compound  space group  theory  result
RbMgZnF6  Imma  r2SCAN  magnetisation μ0M 0.088 T; spin polarization at EF -100 %
La2PdAu3  Pmm2  r2SCAN  main component Vzz of the EFG tensor at Pd 11.1 ×10²¹ V/m²; electric field gradient asymmetry η at the palladium nucleus 0.97; Pd quadrupolar coupling constant CQ (absolute value) 177 MHz; highest ν_NQR(Pd) 47.1 MHz